Simulation summary

According to PBEsol on HSE06 geometries, the O_i-Ti_Si associate in 4H-SiC (P63mc, #186) (4H polytype, charge +1, spin 1/2, on the quasi-cubic site of Si, about Cs symmetry, nucleus: C with 4 Si at 1.88 to 1.89 Å, 2.9 Å from the atom with the most spin, mean of 2 alike) has a ¹³C Fermi contact term a of 11.0 MHz, an axial component b of the carbon-13 hyperfine tensor (A∥ = a + 2b) of 5.12 MHz and a Voronoi spin population of the atom of 0.047 electrons.

At the PBEsol on HSE06 geometries level, the Mg_C-Be_C associate in C (Fd-3m, #227) (charge 0, spin 1, about C3v symmetry, nucleus: C with 4 C at 1.54 to 1.55 Å, 2.52 Å from the atom with the most spin, mean of 3 alike) shows a ¹³C Fermi contact term a of 2.38 MHz, an axial component b of the carbon-13 hyperfine tensor (A∥ = a + 2b) of -0.58 MHz and a Voronoi spin population of the atom of 0.010 electrons.